| Compound | Method | Result |
|---|---|---|
| In$_x$Ga$_{1-x}$P (x = 0.1875)/Al$_x$Ga$_{1-x}$As (x = 0.125) heterojunction on AlAs$_{0.75}$P$_{0.25}$(110) | HSE06 + spin-orbit coupling | barrier height for electrons going from the first layer to the second layer -0.164 eV; barrier height for holes going from the first layer to the second layer -0.391 eV; calculated band gap E$_g$ of the first layer 2.04 eV; calculated band gap E$_g$ of the second layer 1.48 eV |
| β-Al$_{0.25}$In$_{0.5}$Ga$_{1.25}$O$_3$/β-(In$_x$Ga$_{1-x}$)$_2$O$_3$ (x = 0.125) heterojunction on β-Al$_{0.25}$In$_{0.5}$Ga$_{1.25}$O$_3$(001) | a dielectric-dependent hybrid + spin-orbit coupling | barrier height for electrons going from the first layer to the second layer -0.0641 eV; calculated band gap E$_g$ of the first layer 4.53 eV; calculated band gap E$_g$ of the second layer 4.58 eV |